DFT results

Ga4Nb2Y (I4/mmm, no. 139); r²SCAN; avg. Im ε_inter for λ from 800 to 2500 nm: 29